DFT results

- Hf4Pd (space group No. 139): r2SCAN ε_2^inter(0.5 eV) 67, ε_2^inter(0.75 eV) 53, ε_2^inter(1 eV) 44, ε_2^inter(1.25 eV) 39, ε_2^inter(1.5 eV) 24, ε_2^inter(2 eV) 20
- CmNbO4 (space group No. 13): r2SCAN shifted to the HSE06 gap RI at 589 nm (9° from the c axis) 2.14, refractive index n_b at 589 nm 2.17, refractive index nearly perpendicular to (100) at a wavelength of 589 nm 2.29
- MnCoRuSn (space group No. 216): r2SCAN ε_2^inter(0.5 eV) 20, ε_2^inter(0.75 eV) 22, ε_2^inter(1 eV) 16, ε_2^inter(1.25 eV) 16, ε_2^inter(1.5 eV) 19, ε_2^inter(2 eV) 23
- Zn3Cr3O8 (space group No. 166): r2SCAN+U modulus of elasticity in shear 71.9 GPa, Young's modulus (Y) 192 GPa, Poisson's ratio 0.33, volumetric mass density 5.50 g/cm^3, bulk modulus 192 GPa, A_U 0.67